Computed values

## SrNbVO6 [C2]
r2SCAN results
total magnetic moment per atom: 0.00 μB/atom

## Ge3SiTe5 [Pc]
r2SCAN+rVV10 results
ρ_calc: 5.55 g cm⁻³
decomposition energy ΔEd (compound minus competing phases): 37 meV atom⁻¹
E_coh: 3.32 eV/atom
density of states at the Fermi energy: 0.12 per eV per atom

## LaY2H6 [P-62m]
r2SCAN results
ΔHf: -0.54 eV/atom

## Ru2VO7 [P2_1/c]
r2SCAN+rVV10 results
ρ_calc: 5.89 g cm⁻³
decomposition energy ΔEd (compound minus competing phases): 10 meV atom⁻¹
E_coh: 5.44 eV/atom
density of states at the Fermi energy: 0.15 per eV per atom

## marcasite-type manganese diantimonide
PBEsol results
ΔHf: 0.01 eV/atom

## LiGaSn2P4 [I-4]
HSE06 results
total magnetic moment per atom: 0.00 μB/atom

## ZnTi3V2N6 [Pc]
r2SCAN results
ρ_calc: 5.64 g cm⁻³
E_coh: 5.88 eV/atom

## AgPO2F2 [Pnma], without spin polarization
r2SCAN+rVV10 results
calculated energy gap: 2.46 eV